Simulation summary

According to PBEsol + transition-state theory with r2SCAN vibrations, substitutional Al on the Cu sublattice paired with a single Cu vacancy in CuAl$_{2}$ intermetallic [No. 140] (remark: the same calculation in r2SCAN missed its lab check on diffusion in compounds) has a log₁₀(D$_{d}$ / cm² s⁻¹) of the defect itself at 300 °C, perpendicular to the c axis of -15.2.
At the PBE0-D3(BJ) level, the gas-phase reaction AlMe2(OtBu) → AlMe(OtBu) + Me shows an initial-state Al-C bond length for the ligand that is lost of 1.953 Å, a Wiberg-Mayer bond order to the leaving group (total) of 0.80, a compliance-based force constant of the bond that breaks of 229 N/m, a total Bader charge of the departing ligand in the reactant complex of -0.76 e and a bond snapping energy (electronic, unrelaxed fragments) of 384 kJ/mol.
At the ωB97M-V//ωB97X-D3(BJ) level, the gas-phase dissociation Mo(iPr)F5⁻ → MoF5 + iPr⁻ (remark: not checked against measurements) shows a ΔE$_{diss}$(0 K) of 4.76 eV.
According to scalar-relativistic MP2, an isolated pair of neutral Cr and Lu atoms (lowest electronic state found, head-on collision, by centre-of-mass energy) (remark: not checked against measurements; less sure, as one determinant describes the pair poorly) has a turning-point distance for a collision energy of 1 eV of 1.911 Å.
According to RPBE//rev-vdW-DF2, the reaction Ru(PF2)(PF3)* → Ru(PF2)* + PF3* on Ru(0001) (remark: this method puts whole depositions too far uphill) has a reaction energy at infinite separation of the adsorbed species of -0.06 eV.
At the HSE06 on r2SCAN geometries level, an In atom (bonded to 6 O at 2.03 to 2.27 Å) in a-InGaZnO$_{4}$ model prepared by cooling at 270 K/ps (non-defective cell, melt-quench realization 3) (remark: such values missed their lab check, which had only other elements; a learned potential made the glass) shows a C_Q(¹¹⁵In) of 247 MHz.
According to r2SCAN meta-GGA, an O atom (bonded to 2 In and 1 Ga at 1.88 to 2.11 Å) in amorphous In-Ga-Zn oxide (In:Ga:Zn = 4:2:3) (defect-free, quenched sample 1) (remark: such values missed their lab check; a learned potential made the glass) has a ¹⁷O C_Q of 4.26 MHz and an EFG asymmetry parameter η of 0.43.
At the HSE06 ΔSCF on r2SCAN+rVV10 geometries level, a C atom (in CH3AlCl; bonded to 3 H and Al) of reacted AlMe2Cl (split into CH3AlCl (on O) and CH3 (on Si)) on amorphous SiO$_{2}$ surface at a coverage of 4.1 F atoms per nm² (adsorbed at a surface density of 0.69 × 10¹⁴ per cm²) (remark: not checked against measurements; one small patch, and a learned potential made the glass; the surface is metastable, as it has a lower form; other products may be lower) shows a C 1s core-level shift with respect to C bound to 3 H and Al in gaseous dimethylaluminum chloride of -0.52 eV.
According to RPBE//rev-vdW-DF2, SiCl$_{2}$I* dissociation into SiClI* and Cl* on the Si-terminated C49-TiSi$_{2}$(021) surface (a < c < b) (remark: not checked against measurements; the surface itself rearranges; a bond is so stretched that an adsorbate may be little more than its pieces) has a reaction energy at infinite separation of the adsorbed species of -0.87 eV.
According to r2SCAN-D4//ωB97X-D3(BJ), the gas-phase dissociative electron attachment e⁻ + Hf(NMe2)2(OiPr) → Hf(NMe2)(OiPr) + NMe2⁻ (remark: not checked against measurements) has a thermodynamic threshold (T = 0 K) of 3.56 eV.
According to r2SCAN+rVV10, the etch step *AlCl + *Cl → AlCl2(g) (the Al is an adatom, and takes Cl from the terrace) on NiAl(110) with 1.1 Cl per square nanometre adsorbed on its terrace (cell area 0.92 nm²) (remark: not checked against measurements) has a reaction energy to the adsorbed products, before desorption of -0.33 eV.
According to r2SCAN meta-GGA, the chromium interstitial (Cr$_{i}$) in zinc-blende BP (uncharged) has an isotropic on-site force constant of Cr of 25.3 eV/Å².